Task: estimate the r2SCAN+rVV10 with HSE06 band edges result for the CaF2(110)/ZnSiAs2(110) heterojunction.
Answer: valence offset (film less substrate) -5.63 eV and conduction offset (film less substrate) 2.17 eV

Q: What does r2SCAN+rVV10 with HSE06 band edges give for the trigonal SiO2(10-10)/t-ZrO2(100) heterojunction?
A: The valence offset (film less substrate) is 0.333 eV and the conduction offset (film less substrate) is 2.50 eV.

Q: What does r2SCAN+rVV10 with HSE06 band edges give for the Y2MoO6(100)/Ga2AsP(001) [zincblende (100)] heterojunction?
A: The valence offset (film less substrate) is -2.85 eV and the conduction offset (film less substrate) is -1.27 eV.

Q: What does r2SCAN+rVV10 with HSE06 band edges give for F-43m InSb(100) on P4/nmm BaHI(001)?
A: The valence offset (film less substrate) is 1.97 eV and the conduction offset (film less substrate) is -1.31 eV.

Q: What does r2SCAN+rVV10 with HSE06 band edges give for the InSb(110)/RbNdO2(0001) heterojunction, coincidence cell 2 (remark: 4f levels left out)?
A: The valence offset (film less substrate) is 0.0743 eV and the conduction offset (film less substrate) is -4.63 eV.

Q: What does r2SCAN+rVV10 with HSE06 band edges give for the Si(111)/ScAlN2(010) [wurtzite (10-10)] heterojunction?
A: The valence offset (film less substrate) is 2.13 eV and the conduction offset (film less substrate) is -0.966 eV.

Q: What does r2SCAN+rVV10 with HSE06 band edges give for the CaO(100)/AlInN2(010) [wurtzite (10-10)] heterojunction?
A: The valence offset (film less substrate) is -0.727 eV and the conduction offset (film less substrate) is 2.07 eV.

Task: estimate the r2SCAN+rVV10 with HSE06 band edges result for the Ge2ON2(110)/Ta3N5(110) heterojunction.
Answer: valence offset (film less substrate) -1.11 eV and conduction offset (film less substrate) 1.12 eV

Q: What does r2SCAN+rVV10 with HSE06 band edges give for the SrSnO3(001)/InP(110) heterojunction?
A: The valence offset (film less substrate) is -2.49 eV and the conduction offset (film less substrate) is -0.293 eV.

Q: What does r2SCAN+rVV10 with HSE06 band edges give for the KCl(100)/Y3Al5O12(100) heterojunction?
A: The valence offset (film less substrate) is -0.339 eV and the conduction offset (film less substrate) is 0.00747 eV.

Task: estimate the r2SCAN+rVV10 with HSE06 band edges result for the BaZrO3(100)/CrN(100) heterojunction.
Answer: valence offset (film less substrate) -3.02 eV and conduction offset (film less substrate) 0.0413 eV

Q: What does r2SCAN+rVV10 with HSE06 band edges give for the Mg2SiO4(010)/ScTaO4(010) heterojunction?
A: The valence offset (film less substrate) is 0.207 eV and the conduction offset (film less substrate) is 1.20 eV.

Q: What does r2SCAN+rVV10 with HSE06 band edges give for Fm-3m NaBr(100) on I-42m Cu2CdGeTe4(001)?
A: The valence offset (film less substrate) is -2.69 eV and the conduction offset (film less substrate) is 2.12 eV.

Q: What does r2SCAN+rVV10 with HSE06 band edges give for the PbTe(100)/CdZnTe2(100) [zincblende (110)] heterojunction?
A: The valence offset (film less substrate) is 0.130 eV and the conduction offset (film less substrate) is -1.01 eV.

Task: estimate the r2SCAN+rVV10 with HSE06 band edges result for the BAsO4(100)/Ca4Sb2O(001) heterojunction.
Answer: valence offset (film less substrate) -6.58 eV and conduction offset (film less substrate) -1.20 eV

Task: estimate the r2SCAN+rVV10 with HSE06 band edges result for the Mg2Si(111)/Mg2Ge(111) heterojunction.
Answer: valence offset (film less substrate) -0.201 eV and conduction offset (film less substrate) -0.0850 eV